Simulation summary

| crystal | space group | method | remark | result |
|---|---|---|---|---|
| YScCS | P6_3mc, hexagonal | r2SCAN | - | Voigt–Reuss–Hill shear modulus 83.06 GPa; isotropic Young's modulus in the Voigt–Reuss–Hill (VRH) scheme 202.6 GPa; elastic modulus C11 227.8 GPa; elastic modulus C12 72.69 GPa; elastic modulus C13 56.23 GPa |
| SrCa3Ir2Ag2N2 | Pmma, orthorhombic | WC | - | near-Fermi-level density of states (DOS, window half-width ≈ 0.4 eV) 0.383 states/eV per atom |
| C10H6B2F4N4 | C2/m | LDA | - | theoretical Eg (direct) 3.812 eV |
| TaNbNi4 | P-3m1 | PET-OMat-S (machine-learned potential) | without LO-TO splitting | highest optical phonon frequency at Γ 380 1/cm |